Simulation summary

Cs2HgI2F2 (#139) | r²SCAN+rVV10 | E above hull: 19 meV per atom | crystal binding energy relative to isolated atoms: 2.83 eV per atom | D_calc: 5.71 g/cm³ | formation enthalpy with spin-orbit coupling: -1.820 eV per atom